Calculations on the gas-phase reaction Al(OMe)3 + H2O → Al(OH)(OMe)2 + MeOH with transition-state theory on PBE0-D3(BJ) (remark: not checked against measurements; the saddle lies below the separated products; the reactants first form a complex; the barrier from the reactants' complex may be much higher; at the collision or kT/h limit) yield a base-10 logarithm of the per-molecule reaction rate in s⁻¹ at 400 °C and p(co-reactant) = 100 Pa of 6.9.
Calculations on the gas-phase reaction GeF4 + H2O → GeF3(OH) + HF with transition-state theory on ωB97M-V//PBE0-D3(BJ) (remark: not checked against measurements; the barrier from the reactants' complex may be much higher) yield a base-10 logarithm of the per-molecule reaction rate in s⁻¹ at 200 °C and p(co-reactant) = 100 Pa of -2.4, a base-10 logarithm of the per-molecule reaction rate in s⁻¹ at 300 °C and p(co-reactant) = 100 Pa of -1.5 and a base-10 logarithm of the per-molecule reaction rate in s⁻¹ at 400 °C and p(co-reactant) = 100 Pa of -0.8.
With transition-state theory on ωB97M(2)//PBE0-D3(BJ), we obtain for the gas-phase reaction Y(Me-amd)3 + H2O → Y(OH)(Me-amd)2 + HMe-amd (Me-amd: N,N'-dimethylacetamidinato) (remark: not checked against measurements; the saddle lies below the separated products; the reactants first form a complex; the barrier from the reactants' complex may be much higher) a base-10 logarithm of the per-molecule reaction rate in s⁻¹ at 200 °C and p(co-reactant) = 100 Pa of 6.5, a base-10 logarithm of the per-molecule reaction rate in s⁻¹ at 300 °C and p(co-reactant) = 100 Pa of 6.3 and a base-10 logarithm of the per-molecule reaction rate in s⁻¹ at 400 °C and p(co-reactant) = 100 Pa of 5.6.
Calculations on the gas-phase reaction Sc(OMe)3 + H2O → Sc(OH)(OMe)2 + MeOH with transition-state theory on ωB97M-V//PBE0-D3(BJ) (remark: not checked against measurements; the saddle lies below the separated products; the reactants first form a complex; the barrier from the reactants' complex may be much higher; at the collision or kT/h limit) yield a base-10 logarithm of the per-molecule reaction rate in s⁻¹ at 200 °C and p(co-reactant) = 100 Pa of 7.0.
With transition-state theory on r2SCAN-D4//PBE0-D3(BJ), we obtain for the gas-phase reaction Mn(MeCp)(CO)3 + HF → MnF(CO)3 + MeCpH (remark: not checked against measurements; the saddle lies below the separated products; the barrier from the reactants' complex may be much higher) a base-10 logarithm of the per-molecule reaction rate in s⁻¹ at 200 °C and p(co-reactant) = 100 Pa of -12.1, a base-10 logarithm of the per-molecule reaction rate in s⁻¹ at 300 °C and p(co-reactant) = 100 Pa of -9.4 and a base-10 logarithm of the per-molecule reaction rate in s⁻¹ at 400 °C and p(co-reactant) = 100 Pa of -7.6.
Calculations on the gas-phase reaction SiH2Cl2 + NH3 → SiHCl2(NH2) + H2 with transition-state theory on r2SCAN-D4//PBE0-D3(BJ) (remark: not checked against measurements; the barrier from the reactants' complex may be much higher) yield a base-10 logarithm of the per-molecule reaction rate in s⁻¹ at 200 °C and p(co-reactant) = 100 Pa of -11.5, a base-10 logarithm of the per-molecule reaction rate in s⁻¹ at 300 °C and p(co-reactant) = 100 Pa of -9.0 and a base-10 logarithm of the per-molecule reaction rate in s⁻¹ at 400 °C and p(co-reactant) = 100 Pa of -7.2.
Calculations on the gas-phase reaction Sn(NMe2)4 + H2S → Sn(NMe2)3(SH) + HNMe2 with transition-state theory on r2SCAN-D4//PBE0-D3(BJ) (remark: not checked against measurements; the reactants first form a complex; the barrier from the reactants' complex may be much higher) yield a base-10 logarithm of the per-molecule reaction rate in s⁻¹ at 200 °C and p(co-reactant) = 100 Pa of 5.2, a base-10 logarithm of the per-molecule reaction rate in s⁻¹ at 300 °C and p(co-reactant) = 100 Pa of 4.9 and a base-10 logarithm of the per-molecule reaction rate in s⁻¹ at 400 °C and p(co-reactant) = 100 Pa of 4.6.
With transition-state theory on CCSD(T)//PBE0-D3(BJ), we obtain for the gas-phase reaction Mo(EtCp)(CO)2(NO) + NH3 → Mo(NH2)(CO)2(NO) + EtCpH (remark: not checked against measurements; the saddle lies below the separated products; the barrier from the reactants' complex may be much higher) a base-10 logarithm of the per-molecule reaction rate in s⁻¹ at 200 °C and p(co-reactant) = 100 Pa of -17.3, a base-10 logarithm of the per-molecule reaction rate in s⁻¹ at 300 °C and p(co-reactant) = 100 Pa of -13.9 and a base-10 logarithm of the per-molecule reaction rate in s⁻¹ at 400 °C and p(co-reactant) = 100 Pa of -11.5.
Calculations on the gas-phase reaction RhCl(CO)2 + H2 → RhH(CO)2 + HCl with transition-state theory on ωB97M-V//PBE0-D3(BJ) (remark: not checked against measurements; the saddle lies below the separated products; a lower saddle may have been missed; oxidative addition wasn't searched) yield a base-10 logarithm of the per-molecule reaction rate in s⁻¹ at 200 °C and p(co-reactant) = 100 Pa of 0.6, a base-10 logarithm of the per-molecule reaction rate in s⁻¹ at 300 °C and p(co-reactant) = 100 Pa of 1.9 and a base-10 logarithm of the per-molecule reaction rate in s⁻¹ at 400 °C and p(co-reactant) = 100 Pa of 2.4.
Calculations on the gas-phase reaction ZrCl4 + H2S → ZrCl3(SH) + HCl with transition-state theory on ωB97M(2)//PBE0-D3(BJ) (remark: not checked against measurements; the barrier from the reactants' complex may be much higher) yield a base-10 logarithm of the per-molecule reaction rate in s⁻¹ at 200 °C and p(co-reactant) = 100 Pa of -4.3, a base-10 logarithm of the per-molecule reaction rate in s⁻¹ at 300 °C and p(co-reactant) = 100 Pa of -2.9 and a base-10 logarithm of the per-molecule reaction rate in s⁻¹ at 400 °C and p(co-reactant) = 100 Pa of -2.0.
Calculations on the gas-phase reaction Al(OtBu)3 + H2S → Al(OtBu)2(SH) + tBuOH with transition-state theory on PBE0-D3(BJ) (remark: not checked against measurements; the saddle lies below the separated products; the reactants first form a complex; the barrier from the reactants' complex may be much higher) yield a base-10 logarithm of the per-molecule reaction rate in s⁻¹ at 200 °C and p(co-reactant) = 100 Pa of 6.3, a base-10 logarithm of the per-molecule reaction rate in s⁻¹ at 300 °C and p(co-reactant) = 100 Pa of 5.6 and a base-10 logarithm of the per-molecule reaction rate in s⁻¹ at 400 °C and p(co-reactant) = 100 Pa of 5.1.
Calculations on the gas-phase reaction PdCp(allyl) + HF → Pd(allyl)F + CpH with transition-state theory on r2SCAN-D4//PBE0-D3(BJ) (remark: not checked against measurements; the saddle lies below the separated products; the barrier from the reactants' complex may be much higher) yield a base-10 logarithm of the per-molecule reaction rate in s⁻¹ at 200 °C and p(co-reactant) = 100 Pa of -1.6, a base-10 logarithm of the per-molecule reaction rate in s⁻¹ at 300 °C and p(co-reactant) = 100 Pa of 0.2 and a base-10 logarithm of the per-molecule reaction rate in s⁻¹ at 400 °C and p(co-reactant) = 100 Pa of 1.4.
With transition-state theory on PBE0-D3(BJ), we obtain for the gas-phase reaction ZrCl4 + HF → ZrFCl3 + HCl (remark: not checked against measurements; the reactants first form a complex; the barrier from the reactants' complex may be much higher) a base-10 logarithm of the per-molecule reaction rate in s⁻¹ at 200 °C and p(co-reactant) = 100 Pa of 3.6, a base-10 logarithm of the per-molecule reaction rate in s⁻¹ at 300 °C and p(co-reactant) = 100 Pa of 3.6 and a base-10 logarithm of the per-molecule reaction rate in s⁻¹ at 400 °C and p(co-reactant) = 100 Pa of 3.6.
Calculations on the gas-phase reaction Sn(hmds)2 + HF → SnF(hmds) + SiMe3(NHSiMe3) (hmds: bis(trimethylsilyl)amido) with transition-state theory on r2SCAN-D4//PBE0-D3(BJ) (remark: not checked against measurements; the reactants first form a complex; the barrier from the reactants' complex may be much higher; at the collision or kT/h limit) yield a base-10 logarithm of the per-molecule reaction rate in s⁻¹ at 200 °C and p(co-reactant) = 100 Pa of 6.9.
Calculations on the gas-phase reaction MoCp2H2 + NH3 → MoCp2H(NH2) + H2 with transition-state theory on ωB97M(2)//PBE0-D3(BJ) (remark: not checked against measurements; the barrier from the reactants' complex may be much higher) yield a base-10 logarithm of the per-molecule reaction rate in s⁻¹ at 200 °C and p(co-reactant) = 100 Pa of -27.6, a base-10 logarithm of the per-molecule reaction rate in s⁻¹ at 300 °C and p(co-reactant) = 100 Pa of -22.2 and a base-10 logarithm of the per-molecule reaction rate in s⁻¹ at 400 °C and p(co-reactant) = 100 Pa of -18.4.
With transition-state theory on r2SCAN-D4//PBE0-D3(BJ), we obtain for the gas-phase reaction Mg(NEtMe)2 + NH3 → Mg(NH2)(NEtMe) + HNEtMe (remark: not checked against measurements; the saddle lies below the separated products; the reactants first form a complex; the barrier from the reactants' complex may be much higher; at the collision or kT/h limit) a base-10 logarithm of the per-molecule reaction rate in s⁻¹ at 300 °C and p(co-reactant) = 100 Pa of 6.9 and a base-10 logarithm of the per-molecule reaction rate in s⁻¹ at 400 °C and p(co-reactant) = 100 Pa of 6.9.
With transition-state theory on CCSD(T)//PBE0-D3(BJ), we obtain for the gas-phase reaction AlMe2(OiPr) + NH3 → AlMe(NH2)(OiPr) + CH4 (remark: not checked against measurements; the barrier from the reactants' complex may be much higher) a base-10 logarithm of the per-molecule reaction rate in s⁻¹ at 200 °C and p(co-reactant) = 100 Pa of -1.5, a base-10 logarithm of the per-molecule reaction rate in s⁻¹ at 300 °C and p(co-reactant) = 100 Pa of -0.8 and a base-10 logarithm of the per-molecule reaction rate in s⁻¹ at 400 °C and p(co-reactant) = 100 Pa of -0.3.
Calculations on the gas-phase reaction AsMe3 + NH3 → AsMe2(NH2) + CH4 with transition-state theory on CCSD(T)//PBE0-D3(BJ) (remark: not checked against measurements; the barrier from the reactants' complex may be much higher) yield a base-10 logarithm of the per-molecule reaction rate in s⁻¹ at 200 °C and p(co-reactant) = 100 Pa of -26.1, a base-10 logarithm of the per-molecule reaction rate in s⁻¹ at 300 °C and p(co-reactant) = 100 Pa of -20.9 and a base-10 logarithm of the per-molecule reaction rate in s⁻¹ at 400 °C and p(co-reactant) = 100 Pa of -17.3.
Calculations on the gas-phase reaction SiH(NMe2)3 + H2O → Si(NMe2)3(OH) + H2 with transition-state theory on ωB97M-V//PBE0-D3(BJ) (remark: not checked against measurements; the barrier from the reactants' complex may be much higher) yield a base-10 logarithm of the per-molecule reaction rate in s⁻¹ at 200 °C and p(co-reactant) = 100 Pa of -14.1, a base-10 logarithm of the per-molecule reaction rate in s⁻¹ at 300 °C and p(co-reactant) = 100 Pa of -11.3 and a base-10 logarithm of the per-molecule reaction rate in s⁻¹ at 400 °C and p(co-reactant) = 100 Pa of -9.3.
With transition-state theory on r2SCAN-D4//PBE0-D3(BJ), we obtain for the gas-phase reaction VMe4 + NH3 → VMe3(NH2) + CH4 (remark: not checked against measurements; the barrier from the reactants' complex may be much higher) a base-10 logarithm of the per-molecule reaction rate in s⁻¹ at 200 °C and p(co-reactant) = 100 Pa of -4.3, a base-10 logarithm of the per-molecule reaction rate in s⁻¹ at 300 °C and p(co-reactant) = 100 Pa of -3.1 and a base-10 logarithm of the per-molecule reaction rate in s⁻¹ at 400 °C and p(co-reactant) = 100 Pa of -2.3.
Calculations on the gas-phase reaction OsCp2 + NH3 → OsCp(NH2) + CpH with transition-state theory on PBE0-D3(BJ) (remark: not checked against measurements; the saddle lies below the separated products; the barrier from the reactants' complex may be much higher) yield a base-10 logarithm of the per-molecule reaction rate in s⁻¹ at 200 °C and p(co-reactant) = 100 Pa of -22.2, a base-10 logarithm of the per-molecule reaction rate in s⁻¹ at 300 °C and p(co-reactant) = 100 Pa of -16.5 and a base-10 logarithm of the per-molecule reaction rate in s⁻¹ at 400 °C and p(co-reactant) = 100 Pa of -12.5.
With transition-state theory on CCSD(T)//PBE0-D3(BJ), we obtain for the gas-phase reaction Rh(C5Me5)(CO)2 + NH3 → Rh(NH2)(CO)2 + C5Me5H (remark: not checked against measurements; the saddle lies below the separated products; the barrier from the reactants' complex may be much higher) a base-10 logarithm of the per-molecule reaction rate in s⁻¹ at 200 °C and p(co-reactant) = 100 Pa of -14.8, a base-10 logarithm of the per-molecule reaction rate in s⁻¹ at 300 °C and p(co-reactant) = 100 Pa of -11.9 and a base-10 logarithm of the per-molecule reaction rate in s⁻¹ at 400 °C and p(co-reactant) = 100 Pa of -9.8.
With transition-state theory on r2SCAN-D4//PBE0-D3(BJ), we obtain for the gas-phase reaction SiMe3(OEt) + H2O → SiMe3(OH) + EtOH (remark: not checked against measurements; the barrier from the reactants' complex may be much higher) a base-10 logarithm of the per-molecule reaction rate in s⁻¹ at 200 °C and p(co-reactant) = 100 Pa of -10.9, a base-10 logarithm of the per-molecule reaction rate in s⁻¹ at 300 °C and p(co-reactant) = 100 Pa of -8.7 and a base-10 logarithm of the per-molecule reaction rate in s⁻¹ at 400 °C and p(co-reactant) = 100 Pa of -7.1.
With transition-state theory on CCSD(T)//PBE0-D3(BJ), we obtain for the gas-phase reaction In(OiPr)3 + NH3 → In(NH2)(OiPr)2 + iPrOH (remark: not checked against measurements; the saddle lies below the separated products; the reactants first form a complex; the barrier from the reactants' complex may be much higher) a base-10 logarithm of the per-molecule reaction rate in s⁻¹ at 200 °C and p(co-reactant) = 100 Pa of 6.0, a base-10 logarithm of the per-molecule reaction rate in s⁻¹ at 300 °C and p(co-reactant) = 100 Pa of 5.4 and a base-10 logarithm of the per-molecule reaction rate in s⁻¹ at 400 °C and p(co-reactant) = 100 Pa of 5.0.